DFT results

Sn₂Pb₄SiO₈ [#119]; HSE06 (remark: doubtful: it includes the strain energy of another functional's geometry); ΔH_mix relative to Sn₆SiO₈ (F4̄3m) and Pb₆SiO₈ (F4̄3m) -12.58 meV atom⁻¹
SnPb₅SiO₈ [#44]; r2SCAN (remark: doubtful: the cell and its end members may not have kept one structure); ΔH_mix relative to Sn₆SiO₈ (F4̄3m) and Pb₆SiO₈ (F4̄3m) -7.345 meV atom⁻¹